MS2 gives PbGe$_2$SiTe$_5$ in P3m1 (remark: doubtful) a DOS within ~0.2 eV of E$_F$ of 0.403 states/eV per atom. GGA-PBE gives In$_4$Ga$_3$P$_2$As$_5$ in R3m (-2.4% biaxial strain in the (0001) plane) an average volume per atom of 25.3 Å3/atom. PBE+D3 predicts that TlGaSeTe in P$\bar{6}$m2 has a computed band gap of 0.00 eV. GGA-PBEsol gives Ba$_3$Mo$_2$O$_7$ in I4/mmm (-2% biaxial strain in the (110) plane) an average volume per atom of 14.0 Å3/atom. SCAN gives TiNbN$_2$ in P4/mmm (-1.6% uniaxial strain along [001]) an average volume per atom of 10.0 Å3/atom. r²SCAN predicts that Nb$_4$AsP$_3$ in C2 has a DOS within ~0.2 eV of E$_F$ of 0.111 states/eV per atom. GGA-PBEsol predicts that a two-dimensional structure of tantalum diselenide (remark: without LO-TO splitting) has a top zone-centre optical mode of 259 cm^-1. GGA-PBEsol gives MnCo$_2$TiO$_6$ in R3 a DOS within ~0.2 eV of E$_F$ of 0.608 states/eV per atom, a spin polarization near the Fermi level of -99.97 % and a largest local magnetic moment (spin contribution) of 2.482 μ_B. rev-vdW-DF2 gives TaMoS$_2$Te$_2$ in P3m1 (at 3 GPa) a DOS within ~0.2 eV of E$_F$ of 0.628 states/eV per atom. DFT-LDA predicts that CdZnSeTe in Pmm2 (+2% biaxial strain in the (001) plane) has a longest Se–X distance (X = first-shell neighbor) of 2.616 Å and a relative change in the (001) interplanar spacing of -2.635 %. GGA-PBEsol gives Sr$_2$ScNbO$_6$ in Pmm2 (remark: doubtful) a m$_e$* of 0.95 m_e. PBE0 gives Li2ZnOSe in P4/mmm (-1.2% uniaxial strain along [100]) a computed minimum vertical band gap of 2.118 eV. DFT-LDA gives Ge$_3$Si in P3m1 (-1% uniaxial strain along [0001]) a strain energy per atom of 1.243 meV atom⁻¹ and a uniaxial stress (tension positive) of -1.890 GPa. GGA-PBEsol predicts that Cu3Au-type VIr$_3$ (on the lattice of TaIr3) has an average nearest-neighbor distance of 2.746 Å and a mean distance between the vanadium site and the 12 closest atoms of 2.746 Å. GGA-PBE predicts that TaGe in F-43m has a DOS within ~0.2 eV of E$_F$ of 0.855 states/eV per atom and a mean Fermi speed of 3.669 10⁵ m/s. HSE06@PBE predicts that Ge2SiN4 in Imma (-2% biaxial strain in the (001) plane) has a computed minimum vertical band gap of 3.554 eV. GGA-PBE gives GaBP2 in R3m (+2% biaxial strain in the (0001) plane) an average volume per atom of 16.6 Å3/atom. GGA-PBEsol predicts that Mo$_3$Si$_5$C$_8$ in P3m1 (remark: doubtful: it includes the strain energy of another functional's geometry) has an enthalpy of formation of 0.17 eV atom⁻¹. GGA-PBE predicts that SiSn in Pm$\bar{3}$m (remark: doubtful) has a DOS within ~0.2 eV of E$_F$ of 0.550 states/eV per atom. r²SCAN predicts that SnSiO$_4$ in I4$_1$md (+2.4% biaxial strain in the (001) plane) has an average volume per atom of 10.3 Å3/atom. revTPSS gives LuNi$_5$ in P6/mmm (remark: doubtful: it includes the strain energy of another functional's geometry) an enthalpy of formation of -0.34 eV atom⁻¹. LDA (VWN) gives CoFePtNi in Pmmm a DOS within ~0.2 eV of E$_F$ of 0.776 states/eV per atom, a spin polarization near the Fermi level of -49.96 % and a largest local magnetic moment (spin contribution) of 2.853 μ_B. rSCAN predicts that HfZr$_5$N$_6$ in P$\bar{6}$m2 (remark: doubtful: it includes the strain energy of another functional's geometry) has an enthalpy of formation of -1.96 eV atom⁻¹. r²SCAN gives LaPbAlTiO$_6$ in F$\bar{4}$3m (+3% uniaxial strain along [001]) a computed minimum vertical band gap of 2.941 eV.